Simulation summary

formula; symmetry; functional; shortest Co–X distance (X any atom) [Å]
CoAl; Cm; PBEsol; 2.399